At the r²SCAN with independent particles and HSE06's gap level, ZrLu2O3F4 (space group C2) (gap: HSE06, wavelength: 589, thickness: 500) shows an independent-particle electronic dielectric constant of 3.36.